Computed values

r2SCAN+SOC gives tetragonal Ag2PdY3(110) (P4/mmm, tetragonal) (5.0 Å slab) a specific surface energy of 1.0 J/m2.
DFT-r2SCAN predicts that Ge on the Si site (Ge_{Si}) in hexagonal Al6FeSi2 (P-62m, hexagonal) (1 in every 6 substituted) has a substitutional energy of -0.1 eV.
DFT-r2SCAN gives a neutral missing Se atom (V_{Se}) (site 1 of 2) in monoclinic ordered CdS0.25Se0.75 (C2/m, monoclinic) (supercell size: 32 atoms) a mean outward displacement of first-shell atoms from the defect site of 0.178 Å and a maximum host-atom displacement of 0.208 Å.
WC predicts that orthorhombic BiSrLi(100) (Pnma, orthorhombic) (16.2 Å slab) has an EA of 3.1 eV.
HISS gives monoclinic Al2Ga6N5P3 (Cm, monoclinic) an average DOS within approximately ±0.4 eV of the Fermi level of 0.006 states/eV per atom.
Experiment gives TiO2 (TiO2 (B), C2/m) a band gap of 3.0 eV (n-type). DFT-HSE06 gives P on the O site (P_{O}) (site 2 of 4) in TiO2(B) (C2/m, monoclinic) (1 in every 24 substituted) a theoretical maximum gap around the Fermi energy of 1.681 eV, a theoretical energy of the lowest unoccupied state relative to the highest occupied state of 1.681 eV, a net spin magnetic moment per cell of 1 μB and a largest local magnetic moment (spin contribution) of 0.376 μB.
MS-PBEl gives O on the F site (O_{F}) in cubic TlNaCs2F6 (Fm-3m, cubic) (16.7% O-doped) a net spin magnetic moment per cell of 1 μB and a largest local magnetic moment (spin contribution) of 0.784 μB.
DFT-r2SCAN gives V5Al (Cmmm) an a-axis lattice constant of 4.319 Å, a b of 12.37 Å, a lattice parameter c of 3.048 Å, a calculated density of 5.744 g cm⁻³, a mean nearest-neighbor separation of 2.517 Å and a mean nearest-neighbour (NN) distance of vanadium for a coordination number of 8 of 2.595 Å.
evGW@r2SCAN predicts that triclinic HPb2PF10 (P-1, triclinic) has a theoretical maximum gap around the Fermi energy of 9.417 eV and a theoretical energy of the lowest unoccupied state relative to the highest occupied state of 9.417 eV.
DFT-PBEsol predicts that the (010) surface of YCuO3 (Pbcm) (12.1 Å film) has an EA of 5.0 eV.
DFT-HSE06 predicts that a freestanding sheet of monoclinic NiS2 (P2_1/c, monoclinic) (2-layer stack) has an ionization potential (IP) of 5.9 eV.
DFT-HSE06 predicts that monoclinic Mo10Ta(100) (C2/m, monoclinic) (16.8 Å slab) has a theoretical band gap of 0.0 eV.
HSE06+D3 predicts that a freestanding sheet of trigonal Al2Si2P3Br3 (P31m, trigonal) (2-layer stack) has a cleaving energy of 0.2 J/m2.
AM05 predicts that Au on the Ga site (Au_{Ga}) in tetragonal GaZn2CaSi (I-4m2, tetragonal) (1 in every 5 substituted) has an average DOS within approximately ±0.4 eV of the Fermi level of 0.278 states/eV per atom.
DFT-HSE06 predicts that a (0001) thin film of Sn4AuPt2 (approximately 9 Å thick, indexed in the ordered unit cell, with Ge on the outermost Sn sites) has a theoretical band gap of 0.0 eV.
DFT-PBEsol predicts that Ge on the In site (Ge_{In}) in tetragonal In2PdHf (P4/mmm, tetragonal) (1 in every 16 substituted) has an average DOS within approximately ±0.4 eV of the Fermi level of 0.404 states/eV per atom.
HSEsol predicts that triclinic GaAlAg2SSe3 (P1, triclinic) (remark: doubtful: it includes the strain energy of another functional's geometry) has an E_mix (ref. Ag2Al2SSe3 and Ag2Ga2SSe3, both C2) of 0.946 meV/atom.
r2SCAN+SOC predicts that Cs2NbCl4I2 (I4/mmm) has an average DOS within approximately ±0.4 eV of the Fermi level of 0.755 states/eV per atom.
SevenNet-0 (machine-learned potential) gives MoPtNi2 (I-4m2) (remark: doubtful: it relaxed to a cell whose proportions differ from the given one's by over 8%) an elastic stiffness coefficient c44 of 70.64 GPa, a Poisson's ratio (Voigt–Reuss–Hill average) of 0.409, a polycrystalline longitudinal sound velocity of 4.542 km/s, a polycrystalline transverse sound velocity of 1.780 km/s and a Θ_D (elastic) of 254.6 K.
DFT-HSE06 predicts that orthorhombic Sn2Lu (Cmcm, orthorhombic) has a theoretical band gap of 0.0 eV.
DFT-PBEsol predicts that Si on the Ga site (Si_{Ga}) in rock-salt GaTe (1 in every 27 substituted) (remark: doubtful) has an average DOS within approximately ±0.4 eV of the Fermi level of 0.461 states/eV per atom.
BEEF-vdW gives trigonal In2V3TiC2 (P3m1, trigonal) an average DOS within approximately ±0.4 eV of the Fermi level of 0.644 states/eV per atom.
rev-vdW-DF2 predicts that Sb on the Ag site (Sb_{Ag}) in 3R-InAgO2 (1 in every 7 substituted) (remark: doubtful: it includes the strain energy of another functional's geometry) has a substitutional energy of 0.3 eV.
DFT-HSE06 predicts that trigonal Zn2CdS2Te(11-20) (P3m1, trigonal) (10.2 Å slab) has a mean nearest-neighbor separation of 2.399 Å, a slab thickness between the outermost nuclei of 9.056 Å and a minimum interatomic distance of 2.272 Å.
PBEsol+SOC gives tetragonal CdPd2Dy2(100) (P4/mbm, tetragonal) (3.8 Å slab) a specific surface energy of 1.2 J/m2.
r2SCAN+SOC predicts that a neutral S-on-Se antisite (S_{Se}) (site 2 of 7) in trigonal Pt2Ti2SSe7 (P3m1, trigonal) (supercell size: 36 atoms) has an average DOS within approximately ±0.4 eV of the Fermi level of 0.320 states/eV per atom.
DFT-HSE06 predicts that the (100) surface of Hf5NbIn2 (I4/mmm) (8.7 Å film) has a work function Φ of 4.1 eV.
DFT-PBEsol gives Mo substituting for Ru in FeSi-type RuSi (P213) (1 in 16) a theoretical energy of the lowest unoccupied state relative to the highest occupied state of 0.000 eV.
DFT-HSE06 gives monoclinic Sc5GeS5(100) (C2/m, monoclinic) (11.0 Å slab) an average DOS within approximately ±0.2 eV of the Fermi level of 0.334 states/eV per atom.
r2SCAN+D3(BJ) gives W2Re2MoS6Se4 (Cm) a mean nearest-neighbour (NN) distance of molybdenum for a coordination number of 6 of 2.463 Å and a mean nearest-neighbour (NN) distance of rhenium for a coordination number of 6 of 2.458 Å.
DFT-PBEsol predicts that tetragonal Co2CaP2(100) (I4/mmm, tetragonal) (7.6 Å slab) has an average DOS within approximately ±0.2 eV of the Fermi level of 0.523 states/eV per atom and a largest local magnetic moment (spin contribution) of 0.000 μB.
DFT-PBEsol predicts that a neutral Pd-on-Zr antisite (Pd_{Zr}) in tetragonal PdZr2Si2 (P4/mbm, tetragonal) (supercell size: 40 atoms) (remark: doubtful: the average over energy may be far from the value at the Fermi level itself, and can even change the other way) has an average DOS within approximately ±0.4 eV of the Fermi level of 0.447 states/eV per atom.